Computed values

gas-phase reaction MoO2Br2 + Si(OOH)(OSiH3)3 → MoO(OOSi(OSiH3)3)(OH)Br2, second reactant: a molecular model of a hydroperoxide; surface modeled: silica by transition-state theory with Eckart tunneling on PW6B95-D3(BJ)//ωB97X-D3(BJ) (remark: not checked against measurements; another of the model's groups binds in the highest saddle, which may lie too low) → log₁₀ of the second-order rate constant (cm³ molecule⁻¹ s⁻¹) in the infinite-pressure limit at 100 °C -24.0, log₁₀ of the second-order rate constant (cm³ molecule⁻¹ s⁻¹) in the infinite-pressure limit at 200 °C -22.7, log₁₀ of the second-order rate constant (cm³ molecule⁻¹ s⁻¹) in the infinite-pressure limit at 300 °C -21.7, log₁₀ of the second-order rate constant (cm³ molecule⁻¹ s⁻¹) in the infinite-pressure limit at 400 °C -21.1
amorphous indium gallium zinc oxide (In:Ga:Zn = 5:1:6 in atomic ratio) with interstitial hydrogen, average over samples by r2SCAN + transition-state theory (remark: a learned potential made the glass; the activation energy is too high, to judge by measurements) → activation energy Ea for diffusion of the defect with charge +1 between 100 and 400 °C 1.07 eV
gas-phase dissociation RhCp(C2H4)2 → RhCp(C2H4) + C2H4 by ωB97M-V//ωB97X-D3(BJ) (remark: not checked against measurements) → bond dissociation energy D_0 1.58 eV
the reaction CH2NCH2* → CH2NCH* + H* on Mo/Si-terminated tetragonal MoSi2(110) by RPBE//rev-vdW-DF2 → activation barrier relative to the adsorbed reactant 0.59 eV